Simulation summary

1. Mg5InAl (P4/mmm): r²SCAN+D3(BJ) (remark: doubtful: the k-mesh, or the interpolation on it, may be too coarse) DOS near EF (about ±0.2 eV) 0.306 states/eV per atom
2. Rh3Ag2Sb (P-3m1), +2.4% biaxial strain parallel to (0001): PET-OMAD-S (machine-learned potential) average volume per atom 16.0 Å3/atom
3. Pt2GaSi (P4/mmm): r2SCAN meta-GGA formation enthalpy -0.35 eV/atom
4. Ni2Ge (Pmmn): PET-OMat-S (machine-learned potential) average volume per atom 12.1 Å3/atom
5. MgSc2In (Cmcm): r2SCAN meta-GGA electrical resistivity at 300 K 24.7 micro-ohm cm
6. InP, -1% biaxial strain parallel to (110): CHGNet 0.3.0 (machine-learned potential) min. optical phonon freq. at Γ (imag. as negative) 179.6 cm⁻¹
7. PtNi4 (I4/m): PBEsol+SOC net magnetization 0.56 μ_B/atom
8. Ba8Si3GeO16 (Pm): HSE06 hybrid DFT mean nearest-neighbour (NN) distance of silicon for a coordination number of 4 1.637 Å, mean nearest-neighbour (NN) distance of germanium for a coordination number of 4 1.750 Å